Within HSE06, cesium hexachlorobismuthate(III) in R-3c is found to have a calculated electronic band gap of 5.12 eV. LuSF in P4/nmm was studied in HSE06, where its calculated electronic band gap equals 2.30 eV. Cs6AuSbTe in P-6 was studied in r²SCAN+rVV10, where its calculated electronic band gap equals 0.18 eV. Within r²SCANh, cobalt(II) sulfide in F-43m is found to have a calculated electronic band gap of 2.17 eV. Within r²SCANh, iron(II) oxide in R-3m is found to have a calculated electronic band gap of 1.45 eV. CuGa3As2Te2 in P-4m2 was studied in HSE06, where its calculated electronic band gap equals 0.93 eV. RbNaO in Cmcm was studied in r²SCAN+rVV10, where its calculated electronic band gap equals 1.63 eV. Cs3CuF5 in C2/c was studied in r2SCAN, where its calculated electronic band gap equals 1.58 eV. Within HSE06, TiPtPb in F-43m is found to have a calculated electronic band gap of 1.10 eV. Sr2CuO2I in R-3m was studied in r²SCAN+rVV10, where its calculated electronic band gap equals 2.73 eV. LiLu5Ti2O12 in P-1 was studied in r²SCANh, where its calculated electronic band gap equals 4.60 eV. Tl2C2O5 in C2 was studied in HSE06, where its calculated electronic band gap equals 4.45 eV.